Simulation summary

compound & system & functional & remark & bond length d(O-Hf) [Å] & O(surface)-Ge(adsorbate) bond distance [Å] & r(H···A) as hydrogen-bond acceptor from O–H [Å] \\
\hline
amorphous HfO$_{2}$ surface at a coverage of 6.7 OH per nm² & surface O atom (bonded to Hf, and to Ge of the adsorbate; accepting an H bond from O; level with the adsorbate-free surface's top heavy atom) beside reacted GeCl4 (split into Cl3Ge (on O) and Cl (on Hf)), at a coverage of 0.84/nm² & r²SCAN+rVV10 & one small patch, and a learned potential made the glass; other products may be lower & 2.14 & 1.72 & 1.46 \\